DFT results

compound, space group, theory, energy separation ΔE to the next valence band [eV]
monoclinic BaInBrCl₂, P2₁/m, r2SCAN+rVV10, 0.00
triclinic SrZr(PO₄)₂, P1̄, DFT-r2SCAN, 0.03
CsLiBr2, P4/nmm, r2SCAN+rVV10, 0.00
hexagonal W₂MoTe₆, P6̄m2, r2SCAN+rVV10, 0.00
K2HBO2, Cmc21, DFT-r2SCAN, 0.17
triclinic C₅H₇N₅O₆, P1̄, r2SCAN+rVV10, 0.03
rhombohedral Tl₂PbBeCl₆, R3, r2SCAN+rVV10, 0.23
tetragonal ordered LiHf₀.₅Zr₀.₅PtGa, P4̄m2, DFT-r2SCAN, 0.02
orthorhombic RbAlTiO₄, Pna2₁, DFT-r2SCAN, 0.00
Ba3InSe4Br, I4/mcm, r2SCAN+rVV10, 0.07
Ce2O(PO4)2, Cmce, DFT-r2SCAN, 0.00
tetragonal Rb₂BrF, P4/nmm, r2SCAN+rVV10, 0.00
LiRaGaF6, P312, DFT-r2SCAN, 0.00
triclinic C₄H₁₄N₂O₁₆Se₆Zn₂, P1̄, r2SCAN+rVV10, 0.01
triclinic Rb₃H₃As₂O₈, P1, DFT-r2SCAN, 0.14
LuHO, F-43m, DFT-r2SCAN, 2.07
tetragonal LaBi₂O₄Cl, P4/mmm, DFT-r2SCAN, 0.26
trigonal ZnO, P3m1, DFT-r2SCAN, 0.00
hexagonal Y₃MgAlS₇, P6₃, DFT-r2SCAN, 0.00
tetragonal Cu₂CdO₄, I4₁/a, DFT-r2SCAN, 0.23
tetragonal Ag₅AlF₈, I4̄, DFT-r2SCAN, 0.32
orthorhombic Rb₂PO₃F, Pnma, DFT-r2SCAN, 0.00
PdSCl4, C2/c, r2SCAN+rVV10, 0.00
orthorhombic Hg₃Ta₂(SO₄)F₁₀, Fdd2, r2SCAN+rVV10, 0.01